{"formula": "sapphire (aluminium oxide)", "case": "Cr substituting for Al, charge 0, spin 3/2, about C3 symmetry, nucleus: Al with 6 O at 1.84 to 1.98 Å, 3.26 Å from the atom with the most spin, mean of 3 alike", "xc": "DD-PBE0 on HSE06 geometries", "remark": "the isotropic part lacks core polarization", "²⁷Al Fermi contact coupling A_iso [MHz]": 2.64, "b(²⁷Al) = (A∥ − A_iso)/2 [MHz]": 0.69}